{"formula": "amorphous TiSi2O6", "case": "one Kr atom", "xc": "transition-state theory on r2SCAN+rVV10", "remark": "not checked against measurements; a learned potential made the glass; uncertain by an order of magnitude or more; a real film may be far more permeable", "log10 permeability in mol/(m s Pa) at 25 °C (dilute-gas limit, median of 5 cells)": -48.3, "log10 permeability in mol/(m s Pa) at 200 °C (dilute-gas limit, median of 5 cells)": -35.8, "log10 permeability in mol/(m s Pa) at 400 °C (dilute-gas limit, median of 5 cells)": -29.5, "log10 permeability in mol/(m s Pa) at 900 °C (dilute-gas limit, median of 5 cells)": -23.0}